{"compound": "Si3H8(ads) on CoSi2(111) with Si termination", "method": "r2SCAN+rVV10//rev-vdW-DF2", "remark": "the same calculation in rev-vdW-DF2 missed its lab check; an adsorbed state has a lower form, perhaps behind a barrier", "binding energy to the surface (negative if bound) [eV]": -0.50, "E_form using SiH4 gas and H2 gas as references [eV]": -0.31}
{"compound": "SiH2Br2 adsorbed on α-cristobalite SiO2(101) with 4.9 single silanols per nm²", "system": "coverage 0.61 per nm², intact", "method": "RPBE-D3//r2SCAN+rVV10", "remark": "the same calculation in r2SCAN+rVV10 missed its lab check", "ΔE_ads (negative means binding) [eV]": -0.43}
{"compound": "HF adsorbed on bare Pd(111)", "system": "coverage 0.95 per nm², intact", "method": "RPA@PBEsol//r2SCAN+rVV10", "remark": "not checked against measurements", "ΔE_ads (negative means binding) [eV]": -0.05}
{"compound": "CH3C(CH2)NC(CH3)NC(CH3)CH3 adsorbed on Ni-terminated δ-Ni2Si(100) (axes b < a < c)", "method": "r2SCAN+rVV10//rev-vdW-DF2", "remark": "the same calculation in rev-vdW-DF2 missed its lab check", "binding energy to the surface (negative if bound) [eV]": -3.35, "formation energy referenced to gas-phase CH4, NH3 and H2 [eV]": 7.01}